DFT results

## CaFeScO4(10-1) (P21/m)
r²SCAN+U results
specific surface energy: 1.40 J m⁻²

## Zr4TiSnO12 (P21), (21-1) surface
DFT-r2SCAN results
specific surface energy: 1.29 J m⁻²

## K2Cu3Se3(021) (Cmc21)
r²SCAN+rVV10 results
specific surface energy: 0.34 J m⁻²

## thorium(IV) phosphide(321) (I-43d)
DFT-r2SCAN results
specific surface energy: 1.27 J m⁻²

## Pt3Zn2Ga(211) (Pmmm)
r²SCAN+rVV10 results
specific surface energy: 1.64 J m⁻²

## BaCu4Al4 (I4/mmm), (100) surface
DFT-r2SCAN results
specific surface energy: 0.93 J m⁻²

## vanadium dioxide(22-1) (P21/c)
DFT-r2SCAN results
specific surface energy: 0.70 J m⁻²

## Sr3Mg2CdZn3Sb6(011) (Pnma)
DFT-r2SCAN results
specific surface energy: 0.48 J m⁻²

## Ta2VRe2(010) (Cmcm)
DFT-r2SCAN results
specific surface energy: 3.37 J m⁻²

## VMn2Fe(110) (Fm-3m)
DFT-r2SCAN results
specific surface energy: 2.04 J m⁻²

## Ti2W3Re2Os(0001) (R-3m)
DFT-r2SCAN results
specific surface energy: 3.29 J m⁻²

## TlGdTi2O6 (Pmn21), (010) surface
DFT-r2SCAN results
specific surface energy: 0.71 J m⁻²

## PbSn2GeTe4(111) (Pm)
r²SCAN+rVV10 results
remark: perhaps lowered by a distortion
specific surface energy: 0.37 J m⁻²

## Zn2AsI(010) (Pna21)
r²SCAN+rVV10 results
specific surface energy: 0.46 J m⁻²

## β1-NiZn(100) (P4/mmm), spin-unpolarized
DFT-r2SCAN results
specific surface energy: 2.03 J m⁻²

## CsCl-type LiAg (Pm-3m), (210) surface
DFT-r2SCAN results
specific surface energy: 0.78 J m⁻²